Simulation summary

compound	space group	case	method	remark	result
RbSbV2O6	I-42m	at 6 GPa	r²SCAN	-	near-Fermi-level density of states (DOS, window half-width ≈ 0.2 eV) 0.332 states/eV per atom; electron spin polarization in an energy window around EF 100 %; maximum site-projected spin moment 1.083 μ_B
AlGa	Cmcm, orthorhombic	-	LDA	doubtful	near-Fermi-level density of states (DOS, window half-width ≈ 0.2 eV) 0.529 states/eV per atom; avg. Fermi velocity vF 10.43 10⁵ m/s
Ti2CrMo	P4/mmm	-	MACE-MPA-0 (machine-learned potential)	-	softest optical mode frequency at q = 0 (negative if unstable) 137.9 cm⁻¹
HfTi4N	C2/c	+1.2% biaxial strain in the (010) plane	r²SCAN	-	average volume per atom 16.0 Å3/atom
n-butane (C4H10)	-	(001) in-plane biaxial strain of -2.4%	SCC-DFTB+LJ (tight binding)	-	direction-averaged hole mass mh (harmonic mean) 4.154 mₑ
C6H16O4P2	P-1	at 8 GPa	HSE06+D3	-	computed min. direct gap 5.351 eV
Ca3FeNb2O9	P-3m1	at 3 GPa	LDA	doubtful: the run may have ended in a false, metastable or unconverged electronic or spin state	net magnetic moment μ 0.27 μ_B/atom
Rb2MoOCl5	I4mm, tetragonal	+2% biaxial strain in (110), no Poisson relaxation	HSE06	-	net magnetic moment μ 0.11 μ_B/atom
Sc3Ag3Te2Se4	C2/m	-	HSE06	-	lattice parameter along the a axis 6.914 Å; unit cell dimension b 11.99 Å; lattice constant c 6.795 Å; density 6.070 g/cm3; ⟨dNN⟩ 2.756 Å; angle between the a and c axes of the conventional cell 90.08 degrees
Sr2MgO2I2	C2/m, monoclinic	-	r²SCAN	-	computed band-gap energy 4.07 eV
Fe3CoPtNi7	Pmmm, orthorhombic	(001) in-plane biaxial strain of +1%	r²SCAN	-	net magnetic moment μ 1.36 μ_B/atom
Cr3GaC2	P63/mmc, hexagonal	uniaxial strain ε = +0.5% along [11-20]	PET-OMat-S (machine-learned potential)	-	average volume per atom 10.4 Å3/atom
Fe5SnAl4	P4/mmm	-	LDA	doubtful: it includes the strain energy of another functional's geometry	heat of formation -0.27 eV per atom
CsKOsO4	I-4, tetragonal	-	vdW-DF3-opt1	-	electron effective mass m* 3.28 mₑ
Mo2IrO6	P-3m1	-	LDA	not the ground state	net magnetic moment μ 0.40 μ_B/atom
ScNiAl2	Cmcm	+1.2% uniaxial strain along [100]	r²SCAN	-	average volume per atom 15.8 Å3/atom